Computed values

## a-In-Zn-O (cation ratio In:Zn = 1:1), O atom (bonded to 2 In and 2 Zn; 2.54 Å from the defect) at an O vacancy holding one H (charge +1; as H on metal; the missing O was bonded to 4 In; nearest metals In at 2.1 Å, In at 2.2 Å, In at 2.2 Å, In at 2.4 Å and Zn at 3.5 Å)
r²SCAN results
remark: such values missed their lab check; a learned potential made the glass
quadrupole coupling C_Q of ¹⁷O: -1.78 MHz
field-gradient asymmetry η: 0.78

## Ni-Al compound Ni2Al3 (P-3m1, no. 164), off-center substitutional C at the Ni site
r²SCAN + defect scattering theory results
remark: not checked against measurements
residual resistivity in the dilute limit (averaged over directions): 45.4 μΩ cm per at.%
residual resistivity in the dilute limit (along a): 31.9 μΩ cm per at.%
residual resistivity in the dilute limit (along c): 72.4 μΩ cm per at.%

## Si2N2O (Cmc21), Al on Si's site next to a vacancy of N, charge +1, spin 1/2, about C1 symmetry, nucleus: O with 2 Si at 1.59 to 1.67 Å, 3.65 Å from the atom with the most spin
HSE06 results
remark: this charge is never the stable one; not fully relaxed
net p spin on the atom (in its PAW sphere): 0.021 electrons

## gas-phase dissociative ionization e⁻ + TiCp(OMe)3 → Ti(OMe)3 + Cp⁺ + 2 e⁻
PBE0-D3(BJ)//ωB97X-D3(BJ) results
remark: not checked against measurements
thermochemical threshold energy at 0 K: 11.13 eV

## 4H-silicon carbide (P6_3mc, no. 186), interstitial B atom (B_i), 4H polytype, charge 0, spin 1/2, about Cs symmetry, nucleus: C with 4 Si at 1.86 to 1.89 Å, 2.81 Å from the atom with the most spin, mean of 2 alike
HSE06 results
remark: this charge is never the stable one
principal ¹³C hyperfine value (smallest in size): 16.3 MHz
principal ¹³C hyperfine value (middle in size): 16.5 MHz
principal ¹³C hyperfine value (largest in size): 21.5 MHz
core-polarization part of the isotropic ¹³C hyperfine coupling: -1.05 MHz

## Al3Sc(111) slab with one Zr atom substituted at the Al site 2.5 Å below its Al/Sc-terminated surface
rev-vdW-DF2 results
height of Zr above the clean surface's top atoms: -2.39 Å
displacement of Zr from the lattice site: 0.12 Å
distance from Zr to the nearest Al: 2.88 Å
distance from Zr to the nearest Sc: 2.94 Å
Bader charge of Zr: 0.40 e
largest displacement of a host atom: 0.20 Å

## water-induced Si–Si bond scission in the SiH(SiH3)F-SiH3 cluster model of silicon in aqueous solution, model with 3 extra explicit waters, reacting associatively in pure water
LC-ωPBE-D3(BJ)/SMD//B3LYP-D4 results
remark: this method missed its lab check
Gibbs energy barrier at 25 °C (largest rise from the reactants or any minimum reached first): 101.3 kJ/mol
log10 of the Eyring rate per bond in s⁻¹ (25 °C, in pure water): -5.0

## free pair of neutral chlorine and potassium atoms, unrestricted formalism, lowest electronic state obtained
scalar-relativistic r²SCAN results
net number of unpaired spins (1.6 Å apart): 0.00
net number of unpaired spins (1.8 Å apart): 0.00
net number of unpaired spins (2 Å apart): 0.00
net number of unpaired spins (2.2 Å apart): 0.00

## low-density amorphous SiO2 network, one NH3 molecule, at the TS, bottleneck of one cell, ring = 8 Si + 8 O, d(bottleneck center–nearest atom) = 2.74 Å in the unperturbed host, guest–host d_min = 2.21 Å for H···O
r²SCAN+rVV10 results
remark: the glass is a bond-switching model; the top is approximate, as no saddle converged
harmonic wavenumber of the guest with the glass held still (highest mode): 3600 cm-1
harmonic wavenumber of the guest with the glass held still (2nd highest mode): 3590 cm-1
harmonic wavenumber of the guest with the glass held still (3rd highest mode): 3470 cm-1
harmonic wavenumber of the guest with the glass held still (4th highest mode): 1660 cm-1
harmonic wavenumber of the guest with the glass held still (5th highest mode): 1640 cm-1
harmonic wavenumber of the guest with the glass held still (6th highest mode): 1040 cm-1

## In-deficient site (V_In) with 3 H added, close to the a-Al2O3/a-In3GaZn2O8 interface, d_int = 2.3 Å (in a-In3GaZn2O8, from interface #1)
HISS results
remark: one site in one model; the glass itself may hold the carrier; the same calculation in HSE06 missed its lab check
transition level above valence band of amorphous In3GaZn2O8 (+4/+3): 0.85 eV

## MoOCl4* + B* → MoOCl3* + BCl* over Mo(110) at an B precoverage of 23.2 per nm², surface cell area 1.12 nm²
r²SCAN+rVV10//rev-vdW-DF2 results
remark: the same calculation in rev-vdW-DF2 missed its lab check on clean surfaces' barriers; the barrier may be too high, as the path starts above the reactants' lowest state; the clean surface was searched harder than the layer; DFT didn't follow the whole path; it binds differently on the clean surface
energy of the transition state less that on the clean surface, both relative to the gas: 3.90 eV

## gas-phase reaction MoO2I → MoO2 + I
a collision-limit estimate on CCSD(T)//PBE0-D3(BJ) with Lindemann falloff results
remark: not checked against measurements; a large T1 diagnostic
log10 of an upper bound on the rate constant in s⁻¹ (300 °C, in 100 Pa of N2): -15.8

## amorphous In-Ga oxide (In:Ga = 2:1), In atom (bonded to 5 O; to 4 O without the defect; 3.53 Å from the defect) at interstitial H (charge -1; as H on metal; nearest metals Ga at 1.5 Å, Ga at 2.6 Å, Ga at 2.9 Å, In at 2.9 Å and In at 3.3 Å)
r²SCAN results
remark: such values missed their lab check, which had only other elements; a learned potential made the glass; usually not the lowest form at this charge; includes a lasting rearrangement of the glass
quadrupole coupling C_Q of ¹¹⁵In: -270 MHz
field-gradient asymmetry η: 0.47

## amorphous In-Ga-Zn-O (In:Ga:Zn = 1:3:2), O atom (bonded to 1 In, 1 Ga and 2 Zn; 3.21 Å from the defect) at interstitial H (charge +1; as a hydroxyl; nearest metals Zn at 2.4 Å, In at 2.4 Å, Zn at 2.5 Å, Zn at 2.7 Å and Zn at 2.7 Å)
r²SCAN results
remark: not checked against measurements; a learned potential made the glass; without the cell's charged background, about 0.2 eV higher per unit of positive charge; with the core hole its sign may differ
initial-state O 1s binding-energy shift (relative to its element's mean in the defect-free film): 0.15 eV
initial-state O 1s binding-energy shift (relative to the same atom without the defect): 0.33 eV

## a-In-Zn-O (cation ratio In:Zn = 1:2), O atom (bonded to 3 In and 1 Zn at 2.11 to 2.18 Å), quenched, defect-free, sample ID 1
r²SCAN results
remark: such values missed their lab check; a learned potential made the glass; the sign means little, as η is near 1
quadrupole coupling C_Q of ¹⁷O: 2.15 MHz
field-gradient asymmetry η: 0.93

## gaseous Co(CO)2(NO)(PH3), name: dicarbonyl(nitrosyl)(phosphine)cobalt
PBE0-D3(BJ)//ωB97X-D3(BJ) results
remark: not checked against measurements; the double hybrid and the other functionals disagree
vertical electron affinity: 0.40 eV

## single Sr adatom on a free-standing h-BN monolayer containing a single N vacancy
RPBE on r²SCAN+rVV10 geometries results
remark: not checked against measurements
barrier to pass through the sheet from where it lands (from above): 5.91 eV
barrier to pass through the sheet from where it lands (from below): 5.91 eV

## gas-phase reaction ZrI4 → ZrI3 + I
a collision-limit estimate on ωB97M(2)//PBE0-D3(BJ) results
remark: not checked against measurements
log10 of an upper bound on the high-pressure rate constant in s⁻¹ (200 °C): -19.0
log10 of an upper bound on the high-pressure rate constant in s⁻¹ (300 °C): -12.6
log10 of an upper bound on the high-pressure rate constant in s⁻¹ (400 °C): -8.1

## Ti segregant at the Ta-terminated Rh(111)/WC-type TaN(0001) coincidence interface, A = 1.00 nm² per solute, coincidence lattice of 16:13 surface meshes, azimuthal rotation 13.9°, TaN strained by 1.5% and 1.5%
PBEsol results
remark: not checked against measurements; an idealized interface, with no sites tried inside the TaN
segregation energy from a substitutional site in bulk Rh (negative if bound) (most stable site): 0.13 eV

## gaseous CuCl(NCMe), NCMe: acetonitrile
PBE0-D3(BJ) results
Cu-Cl distance (centre to ligand): 2.062 Å
Cu-N distance (centre to ligand): 1.811 Å
intrinsic atomic orbital charge on the central Cu: 0.60 e
Bader charge on the central Cu: 0.61 e

## Au (Fm-3m), Mg on Au's site at the intrinsic stacking fault on (111), relative to its site in the bulk
RPBE on rescaled r²SCAN geometries (VASP) results
remark: not checked against measurements
site energy (1.2 Å from the fault's middle, in hexagonal stacking): -0.012 eV
site energy (3.6 Å from the fault's middle, in cubic stacking): -0.009 eV

## the gas-phase reaction Co(hfac)3 → Co(hfac)2 + hfac, hfac: hexafluoroacetylacetonato
ωB97M-V//PBE0-D3(BJ) results
remark: not checked against measurements; the functionals disagree widely
bond dissociation enthalpy at 298 K: 193.9 kJ/mol
Gibbs energy of reaction at 298 K and 1 bar: 113 kJ/mol
Gibbs energy of reaction at 500 K and 1 bar: 56 kJ/mol
Gibbs energy of reaction at 700 K and 1 bar: 0.0 kJ/mol

## interstitial O in a non-crystalline In-Ga-Zn mixed oxide (In:Ga:Zn = 2:1:1 by moles of metal)
HSE06 (relaxed in HSE06) results
remark: a learned potential made the glass; not checked against measurements, and a related check on crystals missed
standard deviation over sites of the effective correlation energy U: 0.33 eV

## amorphous Si3N4 with 4.3 NH2 and 4.3 NH per nm², reaction RuO4 → RuO4* (in which the surface's Si-N bond parts) at a full inhibitor layer of butanoic acid (bound by nPrCOOH + NH2* → C4H7O2* + NH3; 4.3 per nm²), less one molecule per cell,, 1.16 nm² cell, gas at 10 Pa
transition-state theory on optB88-vdW//r²SCAN+rVV10 results
remark: not checked against measurements; from a constrained structure, not a true saddle; its edge-sharing tetrahedra may be unusually reactive; one patch of a glass that a learned potential made; other bonds change too; the slab has a lower form; with estimated vibrations
log10 of the rate constant of the reaction from the adsorbed state in s⁻¹ (250 °C): -32.2

## aqueous reaction of [SiF3(OH)2]⁻ with H2O to give [SiF3(OH)3]²⁻ and H⁺
PBE0-D3(BJ)/SMD//B3LYP-D4 with 12 explicit outer waters results
remark: the same calculation in ωB97M-V/SMD missed its lab check; the method's mean absolute error on like measurements is 2.2 log units
pKa at 25 °C: 12.4

## single Ru adatom on one pseudomorphic layer of Nb grown on W(110)
r²SCAN+rVV10 results
remark: the added element's arrangement is assumed
distance to the nearest Nb atom (at its lowest site): 2.41 Å
height above the clean surface's outermost atom (at its lowest site): 1.81 Å
Bader charge (at its lowest site): -0.92 e
magnitude of its Hirshfeld spin moment (at its lowest site): 0.00 μB

## amorphous organosilica (SiCOH) with a quarter of its siloxane linkages replaced by Si-CH2-Si (represented by Si32C16O48H32), one NH3 molecule, at one supercell's bottleneck, with a closest H–O contact of 2.08 Å and its centre 1.67 Å from the nearest atom of the empty host
r²SCAN on r²SCAN+rVV10 geometries results
remark: not checked against measurements; the glass is a bond-switching model
barrier to permeation (highest point of the easiest path through the glass, relative to the free gas): 0.24 eV
barrier to diffusion (highest point of the easiest path through the glass, relative to the lowest site): 0.48 eV

## dissociative (e,2e) reaction of gas-phase CBr2I leading to neutral CBr2 and the I⁺ ion
r²SCAN-D4//ωB97X-D3(BJ) results
remark: not checked against measurements
thermochemical threshold energy at 0 K: 12.23 eV

## amorphous InGaZnO4 of low density (5.53 g/cm³), Zn atom (bonded to 4 O; 3.47 Å from the defect) at an O vacancy holding two H (charge 0; as two H on metals; the missing O was bonded to 1 In and 2 Ga; nearest metals Ga at 1.6 Å, In at 2.2 Å, Ga at 2.5 Å, Zn at 2.9 Å and Ga at 3.6 Å)
r²SCAN results
remark: not checked against measurements; a learned potential made the glass; with the core hole its sign may differ
initial-state Zn 1s binding-energy shift (relative to its element's mean in the defect-free film): -0.23 eV
initial-state Zn 1s binding-energy shift (relative to the same atom without the defect): 0.04 eV

## gaseous GaCl(NH2)2
PBE0-D3(BJ) results
dipole moment: 2.93 D
HOMO energy: -7.42 eV
calculated HOMO-LUMO gap: 6.54 eV
zero-point energy: 136.9 kJ/mol
standard entropy at 298 K: 346 J/(mol K)
harmonic wavenumber of the strongest infrared band: 289 cm-1

## the gas-phase dissociative electron attachment e⁻ + ZnMe(CH2SiMe3) → ZnMe⁻ + CH2SiMe3
r²SCAN-D4//ωB97X-D3(BJ) results
remark: not checked against measurements
thermochemical threshold energy at 0 K: 2.26 eV

## amorphous In-Ga-Zn-O (In:Ga:Zn = 1:2:1), Zn atom (bonded to 4 O; 2.79 Å from the defect) at interstitial H (charge +1; as a hydroxyl; nearest metals Ga at 2.4 Å, Ga at 2.4 Å, Zn at 2.4 Å, Ga at 2.7 Å and Zn at 2.8 Å)
r²SCAN results
remark: not checked against measurements; a learned potential made the glass; without the cell's charged background, about 0.2 eV higher per unit of positive charge; with the core hole its sign may differ
initial-state Zn 1s binding-energy shift (relative to its element's mean in the defect-free film): 0.14 eV
initial-state Zn 1s binding-energy shift (relative to the same atom without the defect): 0.09 eV